Calculated properties

GdMo16O44 (space group P1), 155Gd Mössbauer spectrum / r2SCAN / δ(Gd) relative to the SmPd3 source: 0.62 mm/s / Gd quadrupole coupling constant: -3.50 mm/s / principal component of the electric field gradient at the gadolinium site: -7.96 ×10²¹ V/m² / EFG asymmetry (Gd): 0.95
trigonal Cs3 Gd1 O8 V2 (space group P-3m1), gadolinium-155 Mössbauer spectra / r2SCAN / δ(Gd) relative to the SmPd3 source: 0.53 mm/s / Gd quadrupole coupling constant: 1.18 mm/s / principal component of the electric field gradient at the gadolinium site: 2.68 ×10²¹ V/m² / EFG asymmetry (Gd): 0.00
cubic Laves phase GdFe2, gadolinium-155 Mössbauer spectra / r2SCAN / δ(Gd) relative to the SmPd3 source: 0.06 mm/s / Gd quadrupole coupling constant: 0.00 mm/s
orthorhombic Al3 Cu1 Gd2 Si2 Y1 (space group Amm2), gadolinium-155 Mössbauer spectra / r2SCAN / δ(Gd) relative to the SmPd3 source: 0.44 mm/s / Gd quadrupole coupling constant: 2.64 mm/s / principal component of the electric field gradient at the gadolinium site: 5.99 ×10²¹ V/m² / EFG asymmetry (Gd): 0.35